DFT results

Calculations on a C dangling bond (backed by three C, a C on a Si site of the top layer) with added NH2 near the interface of SiO2 on the polar faces of 4H-SiC (model 4) (d = 1.1 Å into 4H-SiC, interface 1: SiO2/Si-face 4H-SiC(0001)) with r²SCAN (remark: one site in one model; the site was built around H, so may be tight; a lower structure may be missing; its depth differs with its charge; not checked against measurements) yield a passivation reaction energy (negative if exothermic) exchanging atoms with N2 molecules and H2 molecules (Fermi level at mid-gap of 4H-SiC) of -1.74 eV and a passivation reaction energy (negative if exothermic) from NH3, releasing 1/2 H2, Fermi level at mid-gap of 4H-SiC of -0.75 eV.

With HSE, we obtain for a C dangling bond (backed by three Si) with added NH2 near the interface of Al2O3 on 4H-SiC(0001) (d = 1.1 Å into 4H-SiC, interface 2: Al2O3/C-face 4H-SiC(000-1)) (remark: one site in one model; the site was built around H, so may be tight; a lower structure may be missing; the passivant also bonds to other atoms; its depth differs with its charge; not checked against measurements) a passivation reaction energy (negative if exothermic) exchanging atoms with N2 molecules and H2 molecules (Fermi level at mid-gap of 4H-SiC) of -0.39 eV and a passivation reaction energy (negative if exothermic) from NH3, releasing 1/2 H2, Fermi level at mid-gap of 4H-SiC of 0.72 eV.

Calculations on an O vacancy with added NH near the interface of SiO2 on the polar faces of GaN (0.7 Å into amorphous SiO2 from interface 1 (Ga face, (0001), of GaN)) with HSE (remark: one site in one model; not checked against measurements) yield a ΔE_rxn for passivation against N2 and H2 molecules at a mid-gap EF of GaN (negative exothermic) of -2.51 eV and a passivation reaction energy (negative if exothermic) from NH3, releasing H2 (Fermi level at mid-gap of GaN) of -1.40 eV.

With r²SCAN, we obtain for Si_3≡Si• with added NH2 near the interface of HfO2 on Si(001) (depth 0.7 Å in the Si, lower (001) face against HfO2, interface 2) (remark: one site in one model; the site was built around H, so may be tight; a lower structure may be missing; the passivant also bonds to other atoms; its depth differs with its charge; not checked against measurements) a ΔE_pass vs. N2 and H2 molecules, Fermi level at the Si midgap (exothermic < 0) of -2.75 eV and an energy of passivation by NH3 with elimination of 1/2 H2 (EF midway between the Si VBM and CBM, negative if exothermic) of -1.77 eV.

With r²SCAN, we obtain for a Si dangling bond (backed by three N) with added NH2 near the interface of Si3N4 on the polar faces of Al0.25Ga0.75N (1.0 Å into the amorphous Si3N4 from interface 2, the N face, (000-1), of Al0.25Ga0.75N against Si3N4) (remark: one site in one model; the site was built around H, so may be tight; a lower structure may be missing; not checked against measurements) a ΔE_rxn for passivation against N2 and H2 molecules at a mid-gap EF of Al0.25Ga0.75N (negative exothermic) of -1.69 eV and a passivation reaction energy (negative if exothermic) from NH3, releasing 1/2 H2, Fermi level at mid-gap of Al0.25Ga0.75N of -0.70 eV.